DFT results

an isolated pair of neutral Fe and Ni atoms, lowest electronic state found, relative to the separate atoms | scalar-relativistic MP2 (remark: not checked against measurements) | two-body interaction energy at 0.25 Å separation: 7819.0 eV | two-body interaction energy at 0.3 Å separation: 5050.6 eV | two-body interaction energy at 0.35 Å separation: 3442.9 eV | two-body interaction energy at 0.4 Å separation: 2425.6 eV | two-body interaction energy at 0.45 Å separation: 1662.7 eV | two-body interaction energy at 0.6 Å separation: 593.2 eV
an isolated pair of neutral Sn and Au atoms, lowest electronic state found, relative to the separate atoms | scalar-relativistic LDA (remark: not checked against measurements) | two-body interaction energy at 0.4 Å separation: 8558.6 eV | two-body interaction energy at 0.45 Å separation: 5963.5 eV | two-body interaction energy at 0.5 Å separation: 4300.8 eV | two-body interaction energy at 0.6 Å separation: 2398.2 eV | two-body interaction energy at 0.7 Å separation: 1382.0 eV | two-body interaction energy at 0.8 Å separation: 818.7 eV
P–Nb pair (neutral atoms, isolated), ΔE = E_pair − ΣE_atom, lowest electronic state identified | scalar-relativistic CCSD(T) (remark: not checked against measurements) | two-body interaction energy at 1.3 Å separation: 27.68 eV | two-body interaction energy at 1.4 Å separation: 16.84 eV | two-body interaction energy at 1.5 Å separation: 9.192 eV | two-body interaction energy at 1.6 Å separation: 3.985 eV | two-body interaction energy at 1.8 Å separation: -1.699 eV | two-body interaction energy at 2 Å separation: -3.640 eV
Be–I pair (neutral atoms, isolated), ΔE = E_pair − ΣE_atom, lowest electronic state identified | scalar-relativistic LDA (remark: not checked against measurements) | two-body interaction energy at 0.125 Å separation: 9665.6 eV | two-body interaction energy at 0.15 Å separation: 7058.9 eV | two-body interaction energy at 0.2 Å separation: 4164.5 eV | two-body interaction energy at 0.25 Å separation: 2624.8 eV | two-body interaction energy at 0.35 Å separation: 1201.6 eV | two-body interaction energy at 0.4 Å separation: 867.8 eV
Cu–Sn pair (neutral atoms, isolated), ΔE = E_pair − ΣE_atom, lowest electronic state identified | scalar-relativistic LDA (remark: not checked against measurements) | two-body interaction energy at 1.3 Å separation: 37.11 eV | two-body interaction energy at 1.4 Å separation: 22.71 eV | two-body interaction energy at 1.5 Å separation: 13.43 eV | two-body interaction energy at 1.6 Å separation: 7.319 eV | two-body interaction energy at 1.8 Å separation: 0.810 eV | two-body interaction energy at 2 Å separation: -1.836 eV
an isolated pair of neutral O and Ta atoms, lowest electronic state found, relative to the separate atoms | scalar-relativistic ωB97M-V (remark: not checked against measurements; lacks spin-orbit coupling, which matters here) | two-body interaction energy at 1.4 Å separation: -3.995 eV | two-body interaction energy at 1.5 Å separation: -6.557 eV
B–Pb pair (neutral atoms, isolated), ΔE = E_pair − ΣE_atom, lowest electronic state identified | scalar-relativistic CCSD(T) (remark: not checked against measurements; lacks spin-orbit coupling, which matters here) | two-body interaction energy at 0.8 Å separation: 143.1 eV | two-body interaction energy at 0.9 Å separation: 89.40 eV | two-body interaction energy at 1 Å separation: 57.14 eV | two-body interaction energy at 1.1 Å separation: 36.92 eV | two-body interaction energy at 1.2 Å separation: 23.78 eV | two-body interaction energy at 1.3 Å separation: 15.04 eV
Rh–Sb pair (neutral atoms, isolated), ΔE = E_pair − ΣE_atom, lowest electronic state identified | scalar-relativistic ωB97M-V (remark: not checked against measurements) | two-body interaction energy at 0.8 Å separation: 637.0 eV | two-body interaction energy at 0.9 Å separation: 400.5 eV | two-body interaction energy at 1 Å separation: 258.1 eV | two-body interaction energy at 1.1 Å separation: 168.1 eV | two-body interaction energy at 1.2 Å separation: 108.7 eV | two-body interaction energy at 1.3 Å separation: 69.52 eV
N–Sr pair (neutral atoms, isolated), ΔE = E_pair − ΣE_atom, lowest electronic state identified | scalar-relativistic r²SCAN (remark: not checked against measurements) | two-body interaction energy at 1.6 Å separation: 0.171 eV | two-body interaction energy at 1.8 Å separation: -1.412 eV | two-body interaction energy at 2 Å separation: -1.653 eV
an isolated pair of neutral Cr and Ta atoms, lowest electronic state found, relative to the separate atoms | scalar-relativistic LDA (remark: not checked against measurements; lacks spin-orbit coupling, which matters here) | two-body interaction energy at 1.6 Å separation: -1.781 eV | two-body interaction energy at 1.8 Å separation: -4.188 eV | two-body interaction energy at 2 Å separation: -4.066 eV
Na–Rb pair (neutral atoms, isolated), ΔE = E_pair − ΣE_atom, lowest electronic state identified | scalar-relativistic MP2 (remark: not checked against measurements) | two-body interaction energy at 0.5 Å separation: 859.7 eV | two-body interaction energy at 0.6 Å separation: 503.2 eV | two-body interaction energy at 0.7 Å separation: 296.9 eV | two-body interaction energy at 0.8 Å separation: 182.1 eV | two-body interaction energy at 0.9 Å separation: 118.1 eV | two-body interaction energy at 1 Å separation: 80.53 eV
La–Bi pair (neutral atoms, isolated), ΔE = E_pair − ΣE_atom, lowest electronic state identified | scalar-relativistic LDA (remark: not checked against measurements) | two-body interaction energy at 0.4 Å separation: 9699.9 eV | two-body interaction energy at 0.45 Å separation: 6837.1 eV | two-body interaction energy at 0.5 Å separation: 4965.5 eV | two-body interaction energy at 0.6 Å separation: 2723.1 eV | two-body interaction energy at 0.7 Å separation: 1576.9 eV | two-body interaction energy at 0.8 Å separation: 965.0 eV
Fe–Ge pair (neutral atoms, isolated), ΔE = E_pair − ΣE_atom, lowest electronic state identified | scalar-relativistic LDA (remark: not checked against measurements) | two-body interaction energy at 0.6 Å separation: 707.8 eV | two-body interaction energy at 0.7 Å separation: 421.1 eV | two-body interaction energy at 0.8 Å separation: 254.9 eV | two-body interaction energy at 0.9 Å separation: 154.0 eV | two-body interaction energy at 1 Å separation: 92.90 eV | two-body interaction energy at 1.1 Å separation: 55.63 eV
Al–Sr pair (neutral atoms, isolated), ΔE = E_pair − ΣE_atom, lowest electronic state identified | scalar-relativistic PBE0 (remark: not checked against measurements) | two-body interaction energy at 0.5 Å separation: 1027.7 eV | two-body interaction energy at 0.6 Å separation: 582.1 eV | two-body interaction energy at 0.7 Å separation: 349.1 eV | two-body interaction energy at 0.8 Å separation: 225.7 eV | two-body interaction energy at 0.9 Å separation: 154.1 eV | two-body interaction energy at 1 Å separation: 108.0 eV
S–Se pair (neutral atoms, isolated), ΔE = E_pair − ΣE_atom, lowest electronic state identified | scalar-relativistic LDA (remark: not checked against measurements) | two-body interaction energy at 1.1 Å separation: 59.68 eV | two-body interaction energy at 1.2 Å separation: 36.62 eV | two-body interaction energy at 1.3 Å separation: 20.99 eV | two-body interaction energy at 1.4 Å separation: 10.65 eV | two-body interaction energy at 1.5 Å separation: 3.954 eV | two-body interaction energy at 1.6 Å separation: -0.266 eV
O–Ca pair (neutral atoms, isolated), ΔE = E_pair − ΣE_atom, lowest electronic state identified | scalar-relativistic r²SCAN (remark: not checked against measurements) | two-body interaction energy at 1.4 Å separation: -1.285 eV | two-body interaction energy at 1.5 Å separation: -3.208 eV